At the r2SCAN level, a sheet of Ga3TeSeS [Cm] (1 layer) (remark: doubtful) shows an ionisation energy of 5.46 eV.